Formula & Space group & Case & Functional & f-orbital spin population in the atom's PAW sphere [electrons] \\
\hline
monoclinic zirconia & P2_1/c, No. 14 & pair made of an O vacancy and Sr at the Zr position (VO–SrZr), charge -1, spin 1/2, on the O site with 3 Zr at a mean 2.09 Å, about C1 symmetry, nucleus: Sr with 6 O at 2.29 to 2.53 Å, part of the defect, 3.78 Å from the atom with the most spin & HSE06 & 0.002 \\